Simulation summary

Formula, Space group, Case, Functional, Remark, ⁹¹Zr Fermi contact term A_iso [MHz]
baddeleyite (zirconium oxide), -, "Ge-on-Zr substitution next to a Nb-on-Zr substitution (GeZr–NbZr), charge -2, spin 1/2, about C1 symmetry, nucleus: Zr with 7 O at 2.05 to 2.28 Å, 3.42 Å from the atom with the most spin", r²SCAN on HSE06 geometries, hardly checked against measurements for such a metal; the isotropic part is numerically unsure by about 3 MHz; the isotropic part lacks core polarization; in a test radical the isotropic part was over 25% off the all-electron value, -9.93
hafnium zirconate, No. 7, "Y-on-Zr substitution next to interstitial H (Y_{Zr}–H_{i}), polar orthorhombic phase, Hf and Zr in alternate (001) planes, charge -1, spin 1/2, about C1 symmetry, nucleus: Zr with 7 O at 2.11 to 2.28 Å and 1 H at 2.50 Å, with the most spin", DD-PBE0 on HSE06 geometries, "hardly checked against measurements for such a metal; this charge is never the stable one; much of the isotropic part may be the PAW potential's error; the isotropic part is numerically unsure by about 3 MHz; the orbital term is left out, and may be large; the isotropic part lacks core polarization", 50.5